PBEsol gives a 2D sheet of ordered NbSeS$_{0.5}$Te$_{0.5}$ (uniaxial strain of +2% in the sheet plane, transverse to the shortest primitive vector, no Poisson relaxation) an average nearest-neighbor distance of 2.550 Å, a vertical height h between the lowest and highest atoms of 3.440 Å, a min. Nb–1NN distance of 2.437 Å and a longest Nb–neighbour distance in the first coordination sphere of 2.820 Å. PBEsol gives alpha-cristobalite SiO$_{2}$ (P4$_{1}$2$_{1}$2) ([110]–[001] shear strain: +0.75%) an average nearest-neighbor distance of 1.618 Å, a min. Si–1NN distance of 1.618 Å and a longest Si–neighbour distance in the first coordination sphere of 1.620 Å.